DFT results

RhPt in P4/mmm, #123, (110) facet, 7.7 Å thick / GGA-PBE (remark: doubtful: it includes the strain energy of another functional's geometry) / surface formation energy: 2.14 J m⁻²